First-principles data

When the (011) face of As2 Mn1 Mo1 (Pmn2₁, orthorhombic) is calculated with r2SCAN meta-GGA, the specific surface energy is 1.12 J/m^2.
When Al1 Fe14 Ge1 (Cmmm, orthorhombic) is calculated with r2SCAN meta-GGA, the D_calc is 7.66 g cm⁻³, the energy above the lowest-energy combination of other phases is 30 meV per atom, the crystal binding energy relative to isolated atoms is 4.60 eV atom⁻¹ and the density of states at the Fermi energy is 0.53 per eV per atom.
We ran r²SCAN+U on cobalt ferrite (Imma, orthorhombic) and found that its V/N is 10.6 A^3/atom.
We ran derived from r²SCAN and from the RPA on formation and cohesion (on r²SCAN's orbitals) on FeB-type YCu (Pnma) and found that its −ΔHf/V from the RPA is 1.81 kJ/cm³.
When Bi6 O12 Ta1 (R-3, rhombohedral) is calculated with r2SCAN meta-GGA, the D_calc is 9.27 g cm⁻³, the energy above the lowest-energy combination of other phases is 48 meV per atom, the crystal binding energy relative to isolated atoms is 4.51 eV atom⁻¹ and the density of states at the Fermi energy is 0.49 per eV per atom.
When the (101) face of As5 Co1 Ti10 (I422, tetragonal) is calculated with r2SCAN meta-GGA, the specific surface energy is 1.73 J/m^2.
When Cu1 Nb2 S4 (P3m1, trigonal) is calculated with r²SCAN+rVV10, the V/N is 17.8 A^3/atom.
When Al1 O2 Tl1 (Fd-3m, cubic) is calculated with r2SCAN meta-GGA, the ΔEf is -2.27 eV atom⁻¹.